DFT results

beta-InSe
functional: PBEsol+D3(BJ)
volume: 28.5 Å³/atom

orthorhombic Ga₂In₂N₃As (Pmm2), (100) biaxial strain, ε = +1.5%
functional: GFN1-xTB (tight binding)
volume: 17.1 Å³/atom

NaCuH2S2 (Pccm), +1% biaxial strain in the (010) plane
functional: PET-OMat-S+D3(BJ) (machine-learned potential)
remark: doubtful: it relaxed to a cell whose proportions differ from the given one's by over 8%
volume: 15.4 Å³/atom

rhombohedral TiBi₂MgO₆ (R3̄), under biaxial strain of +3% in the (0001) plane, other dimensions fixed
functional: B3LYP
calculated band gap: 4.23 eV

marcasite-type OsP₂
functional: DFT (r2SCAN)
remark: without LO-TO splitting
highest zone-center phonon frequency: 539 cm-1

Ga₂CdO₄ spinel
functional: DFT (PBE)
volume: 11.9 Å³/atom

orthorhombic Zr₂HfSn₃O₉ (Cmmm)
functional: HSE06@PBE
calculated smallest direct gap: 2.661 eV

monoclinic SnZrS₄ (P2/m), +2% strain applied along the [001] axis
functional: hybrid DFT (HSE06)
calculated smallest direct gap: 1.219 eV

CaCuP (P63/mmc), on the lattice of SrCuP
functional: DFT (PBEsol)
mean distance to the nearest neighbour: 2.613 Å
mean distance from the Ca site to its 12 nearest neighbours: 3.151 Å

cryolite-type YNa₃Cl₆
functional: DFT (r2SCAN)
formation energy: -2.31 eV/atom

Ag2CuSn (P21/m), -2.25% biaxial strain in the (010) plane
functional: DFT (r2SCAN)
volume: 17.0 Å³/atom

rhombohedral PbCdPSb (R3m)
functional: DFT (PBEsol)
volume: 31.5 Å³/atom

triclinic ordered Hf₀.₇₅Zr₀.₂₅O₂ (P1)
functional: DFT (PBEsol)
volume: 11.0 Å³/atom

orthorhombic PdCoFe (Imm2)
functional: DFT (PBEsol)
volume: 12.3 Å³/atom

monoclinic SnPSe₃ (P2₁/c), -2% strain applied along the [100] axis
functional: DFT (PBE)
longest distance from P to its first shell of neighbours: 2.258 Å
mean transverse strain: 0.636 %

rhombohedral Ga₉Co₃Gd (R32)
functional: PBE+U
formation energy: -0.36 eV/atom